Calculated properties

Calculations on a Hf atom (in a molecule with no bond to the surface; bonded to 3 N and 5 C) of intact adsorbed HfCp(NMe2)3 on clean (100) surface of MgO (0.71 nm⁻² coverage) with r²SCAN+rVV10 yield a Hf-N bond length (min) of 2.04 Å, a distance from Hf to its farthest bonded N neighbor of 2.12 Å, a Hf-C bond length (min) of 2.53 Å, a distance from Hf to its farthest bonded C neighbor of 2.54 Å and a Δz above the uppermost heavy atom of the adsorbate-free surface of 3.4 Å.
Calculations on the gas-phase formation of ReHCl₄ and SiHCl₃ from ReCl₅ and SiH₂Cl₂ via ligand exchange with r²SCAN-D4//ωB97X-D3(BJ) (remark: not checked against measurements; strong spin-orbit coupling is left out) yield a 298 K reaction enthalpy of -26.6 kJ mol⁻¹.
With BEEF-vdW on rev-vdW-DF2 geometries, we obtain for an ordered monolayer of the carboxylic acid C19H38O2 (R-COOH → RCOO* + H*, R = octadecyl, H* on a surface anion) on unpassivated (110) face of rutile-structured GeO₂ (molecules packed at 4.2 per nm², 3 to a cell) (remark: this kind of calculation missed its lab check; sensitive to the slab's thickness; such changes were mostly too negative) a WF shift vs. uncoated substrate (flat-band vacuum-level step) of -1.64 eV.
With harmonic transition-state theory on optB88-vdW//rev-vdW-DF2, we obtain for the bond-breaking step MoF₆* → MoF₅* + F* on aluminum-precovered molybdenum (321), 5.4 Al nm⁻² (A = 1.11 nm²) (remark: the same calculation in rev-vdW-DF2 missed its lab check on clean surfaces' barriers; may be too fast, as any rise to the separated fragments isn't counted) a lg(k_fwd/s⁻¹) at 200 °C of 12.8, a lg(k_fwd/s⁻¹) at 300 °C of 12.8, a lg(k_fwd/s⁻¹) at 400 °C of 12.8 and a log10 of the reaction probability per gas-surface collision at 300 °C of 0.0.